{"formula": "Ag2 Mo5", "sg": "C2/m, no. 12", "case": "on the lattice of Mo5Cu2", "xc": "PBEsol", "density of states within about 0.2 eV of the Fermi level [states/eV per atom]": 0.757}
{"formula": "B1 Ni6 Sc2", "sg": "Fm-3m, no. 225", "case": "+1.6% uniaxial strain along [110]", "xc": "HSE12s", "density of states within about 0.2 eV of the Fermi level [states/eV per atom]": 0.485, "energy relative to the unstrained cell [meV/atom]": -3.205, "uniaxial stress, positive in tension [GPa]": -1.399}
{"formula": "Ga1 Sb1", "sg": "I-4m2, no. 119", "xc": "LDA", "density of states within about 0.2 eV of the Fermi level [states/eV per atom]": 0.385, "mean Fermi velocity [10⁵ m/s]": 12.12}
{"formula": "Ge1 Se1", "sg": "P6_3/mmc, no. 194", "case": "-1.2% biaxial strain in the (10-10) plane", "xc": "optB88-vdW", "density of states within about 0.2 eV of the Fermi level [states/eV per atom]": 0.171, "mean Fermi velocity [10⁵ m/s]": 3.979}
{"formula": "Au6 Bi1 Sc1", "sg": "P4/mmm, no. 123", "case": "on the lattice of ScPd6Bi", "xc": "r2SCAN", "density of states within about 0.2 eV of the Fermi level [states/eV per atom]": 0.491}
{"formula": "Ga4NAs3", "sg": "Cm", "case": "at 5 GPa", "xc": "LDA", "density of states within about 0.2 eV of the Fermi level [states/eV per atom]": 0.050}
{"formula": "N2 Ta1 W1", "sg": "P-6m2, no. 187", "xc": "optB88-vdW", "density of states within about 0.2 eV of the Fermi level [states/eV per atom]": 0.435, "mean Fermi velocity [10⁵ m/s]": 5.229}
{"formula": "Ba2Sr2LiZn", "sg": "Amm2", "xc": "PBEsol", "density of states within about 0.2 eV of the Fermi level [states/eV per atom]": 1.077}
{"formula": "F1 O2 Pd1", "sg": "C222_1, no. 20", "case": "+3% biaxial strain in the (010) plane, other dimensions held", "xc": "r2SCAN", "density of states within about 0.2 eV of the Fermi level [states/eV per atom]": 0.515, "energy relative to the unstrained cell [meV/atom]": 10.30, "mean in-plane stress, positive in tension [GPa]": 4.074}
{"formula": "Mo2 W5", "sg": "R-3m, no. 166", "case": "on the lattice of Ta2W5", "xc": "r2SCAN", "density of states within about 0.2 eV of the Fermi level [states/eV per atom]": 0.442, "shear modulus (Hill average) [GPa]": 136.1, "Young's modulus (Hill average) [GPa]": 348.5, "elastic constant C11 [GPa]": 440.3, "elastic constant C12 [GPa]": 174.0, "elastic constant C13 [GPa]": 184.3}
{"formula": "MnCoLi2", "sg": "P4/mmm", "xc": "PBEsol+SOC", "density of states within about 0.2 eV of the Fermi level [states/eV per atom]": 0.668, "largest spin moment on one atom [μB]": 3.019, "largest orbital moment on one atom, in size [μB]": 0.034}
{"formula": "Ir1 Pt3 W4", "sg": "Fmm2, no. 42", "xc": "r2SCAN", "density of states within about 0.2 eV of the Fermi level [states/eV per atom]": 0.498}
{"formula": "Pd2CuSn", "sg": "Fm-3m", "case": "at 4 GPa", "xc": "rSCAN", "density of states within about 0.2 eV of the Fermi level [states/eV per atom]": 0.356, "mean Fermi velocity [10⁵ m/s]": 9.848}
{"formula": "WSnSeS3", "case": "sheet", "xc": "SOGGA", "density of states within about 0.2 eV of the Fermi level [states/eV per atom]": 0.228}
{"formula": "Hf1 N1 Zr2", "sg": "Immm, no. 71", "case": "-1.5% biaxial strain in the (001) plane", "xc": "PBEsol", "density of states within about 0.2 eV of the Fermi level [states/eV per atom]": 0.595, "mean Fermi velocity [10⁵ m/s]": 3.714, "energy relative to the unstrained cell [meV/atom]": 8.513, "mean in-plane stress, positive in tension [GPa]": -5.192}
{"formula": "C54 TiSi2", "sg": "Fddd", "xc": "r2SCAN", "density of states within about 0.2 eV of the Fermi level [states/eV per atom]": 0.344}